Simulation summary

Calculations on the (112) surface of silver tetraiodozincate (Ag2ZnI4) in I-4, tetragonal with r2SCAN yield a surface energy σ of 0.2 J/m2. Calculations on half-Heusler FeTaSb(100) (non-spin-polarized) with r2SCAN yield a surface energy σ of 2.6 J/m2. With r2SCAN, we obtain for the (10-1) surface of Al6TeO12 in C2/m a surface energy σ of 1.6 J/m2. With PBEsol, we obtain for the (01-15) surface of cadmium gallate (CdGa2O4) in R3m, rhombohedral a surface energy σ of 0.9 J/m2. Calculations on Os4ZrHf2Sc(110) in I4/mmm, tetragonal with r2SCAN yield a surface energy σ of 2.8 J/m2. With r2SCAN+rVV10, we obtain for SnBa2SbO6(01-12) in R3m, rhombohedral a surface energy σ of 0.9 J/m2. Calculations on the (0001) surface of ZrMo2O8 in P-3m1 with r2SCAN yield a surface energy σ of 0.1 J/m2. With r2SCAN, we obtain for InMnRb6O6(10-1) in P21, monoclinic (remark: perhaps lowered by a distortion) a surface energy σ of 0.3 J/m2. With r2SCAN+rVV10, we obtain for the (321) surface of thallium arsenic selenide (Tl3AsSe3) in P213, cubic (remark: perhaps lowered by a distortion) a surface energy σ of 0.4 J/m2. Calculations on SnGe7B24(10-1) in Cm, monoclinic with r2SCAN yield a surface energy σ of 2.0 J/m2. With r2SCAN+rVV10, we obtain for Be3H2F4(311) in C2, monoclinic a surface energy σ of 0.8 J/m2. Calculations on Al2GeTe(101) in I-42d, tetragonal with r2SCAN (remark: may be polar) yield a surface energy σ of 0.8 J/m2. Calculations on AgSe(210) in Pa-3, cubic with r2SCAN yield a surface energy σ of 0.4 J/m2. With r2SCAN, we obtain for SnTh3O8(111) in Pca21, orthorhombic a surface energy σ of 1.3 J/m2. Calculations on CoYC(102) in P42/mmc, tetragonal with r2SCAN yield a surface energy σ of 1.9 J/m2. With r2SCAN+rVV10, we obtain for the (130) surface of BaPb4Se5 in I4/m a surface energy σ of 0.3 J/m2. Calculations on the (310) surface of trifluorosulfonium tetrafluoroborate ((SF3)(BF4)) in I-42m, tetragonal with r2SCAN yield a surface energy σ of 0.0 J/m2. Calculations on Cs3AsTe4(011) in Pnma, orthorhombic with r2SCAN+rVV10 yield a surface energy σ of 0.2 J/m2. With r2SCAN, we obtain for Be4Cu3Rh(310) in Im-3m, cubic a surface energy σ of 2.2 J/m2. Calculations on NiCaO3(130) in Cmcm, orthorhombic (non-spin-polarized) with r2SCAN yield a surface energy σ of 1.1 J/m2. With r2SCAN, we obtain for NiCo(011) in Pmma, orthorhombic a surface energy σ of 2.4 J/m2. Calculations on Ta2RuO6(001) in P42/mnm, tetragonal with r2SCAN yield a surface energy σ of 1.7 J/m2. With r2SCAN+rVV10, we obtain for NbTi5Te2(102) in P-4m2, tetragonal a surface energy σ of 1.7 J/m2. With r2SCAN, we obtain for MoVHf(112) in Imma, orthorhombic a surface energy σ of 2.7 J/m2. Calculations on Al3Co2Mn5V2(001) in Immm, orthorhombic with r2SCAN yield a surface energy σ of 2.1 J/m2. Calculations on Au2Pd7O10(11-3) in P-1, triclinic with r2SCAN yield a surface energy σ of 1.1 J/m2. Calculations on HfSeS(0001) in R3m, rhombohedral with r2SCAN+rVV10 yield a surface energy σ of 0.1 J/m2. With r2SCAN, we obtain for the (11-20) surface of BaGe2B6 in R3m a surface energy σ of 1.8 J/m2. Calculations on Cr3GaMn2Se8(10-14) in R-3m, rhombohedral with r2SCAN (remark: may be polar) yield a surface energy σ of 0.7 J/m2. Calculations on the (211) surface of chalcopyrite CdSnP2 in I-42d with r2SCAN yield a surface energy σ of 0.7 J/m2. With r2SCAN, we obtain for the (010) surface of RaHg in Cmcm a surface energy σ of 0.3 J/m2. Calculations on the (001) surface of magnesium gallate (MgGa2O4) in Pnma, orthorhombic with r2SCAN yield a surface energy σ of 1.2 J/m2.